DFT results

1. Cl-covered Si(001)-2×1, strained by −1.5% in its plane, reaction GeH4(g) + Cl* → H* + GeH3Cl(g) (exchange with a surface group; the two bonds swap partners) at a surface Si atom, 2.29 nm² cell: rev-vdW-DF2//r2SCAN+rVV10 (remark: not checked against measurements) adsorption energy prior to reaction, negative for binding -0.13 eV, reaction energy after desorption of the gaseous product, relative to the separated reactants 0.23 eV, product-complex energy relative to the separated reactants (products adsorbed, not yet desorbed) 0.37 eV
2. α-cristobalite SiO2(101) with 4.9 single silanols per nm², etch step (*O)SiF3 + MeOH(g) → *OH + SiF3(OCH3)(g) (MeOH breaking the last Si-O back bond; once the site has reacted with 2 HF), 1.63 nm² cell: HSE06-D3(BJ)//r2SCAN+rVV10 (remark: not checked against measurements) pre-reaction adsorption energy (negative = favorable) -0.74 eV, relative energy of the separated products (separated reactants = 0) 0.28 eV, energy of reaction for the most favourable site examined, with reactants and products at infinite separation 0.19 eV, adsorbed product complex energy with respect to the isolated reactants -0.35 eV, desorption energy E_des of the volatile product 0.63 eV